When BaBiSe2F (space group P4/nmm, No. 129) (+1% [110] uniaxial strain) is calculated with HSE06, the cell length a is 4.277 Å, the c-axis length is 14.92 Å, the volumetric mass density is 6.367 g/cm^3, the mean nearest-neighbour (NN) spacing is 2.706 Å, the shortest F–X distance (X in the first shell) is 2.648 Å and the longest F bond length in the first coordination shell is 2.648 Å.